Simulation summary

crystal, space group, theory, result
Zr2Cu, C2/m, DFT (r2SCAN), mean Bader charge (Zr) 0.71 e; mean Bader charge (Cu) -1.42 e
Ho2Te4O11, C2/c, DFT (r2SCAN), mean Bader charge (Ho) 2.29 e; mean Bader charge (Te) 2.36 e; mean Bader charge (O) -1.27 e
CuRbTe3Zr, #11, r2SCAN+rVV10, mean Bader charge (Rb) 0.79 e; mean Bader charge (Cu) 0.17 e; mean Bader charge (Zr) 1.81 e; mean Bader charge (Te) -0.92 e
Br8Tl6V, #225, r2SCAN+U+rVV10, mean Bader charge (Tl) 0.68 e; mean Bader charge (V) 1.37 e; mean Bader charge (Br) -0.68 e
CoF5La, #15, r2SCAN+U, mean Bader charge (La) 2.39 e; mean Bader charge (Co) 1.56 e; mean Bader charge (F) -0.79 e
C16H22CuN4O10, #2, r2SCAN+rVV10, mean Bader charge (N) -1.35 e; mean Bader charge (H) 0.31 e; mean Bader charge (Cu) 1.28 e; mean Bader charge (C) 0.62 e; mean Bader charge (O) -1.25 e
LaIrPH, P4/nmm, DFT (r2SCAN), mean Bader charge (La) 1.64 e; mean Bader charge (Ir) -0.48 e; mean Bader charge (P) -0.47 e; mean Bader charge (H) -0.70 e
Ag3Ga2, #62, DFT (r2SCAN), mean Bader charge (Ag) -0.15 e; mean Bader charge (Ga) 0.23 e